Computed values

At the one-shot HSE06 on r²SCAN+rVV10 orbitals and geometries level, a Pca2_1 ZrO2 (111) slab in vacuum (5 cation layers) (1 by 2 cell, polar axis c, positive face takes up 1 OH⁻ and negative face an equal number of H⁺ per 92 Å² cell) (remark: not checked against measurements) shows an energy of the crystal that it was cut from relative to the bulk monoclinic (P21/c) phase of 62.4 meV per cation. According to PBEsol on r²SCAN+rVV10 geometries, a Pca2_1 Hf0.5Zr0.5O2 (101) slab in vacuum (8 cation layers) (polarization along the c axis, alternating Hf/Zr layers, coverage of 2 H2O per 37 Å² on each surface) (remark: not checked against measurements) has an energy of the crystal that it was cut from relative to the bulk monoclinic (P21/c) phase of 55.2 meV per cation. At the LDA on r²SCAN+rVV10 geometries level, a Pca2_1 HfO2 (101) slab in vacuum (3 cation layers) (polar axis along c, clean surfaces, labeled by the as-cut polarization) (remark: not checked against measurements) shows an energy of the crystal that it was cut from relative to the bulk monoclinic (P21/c) phase of 48.6 meV per cation.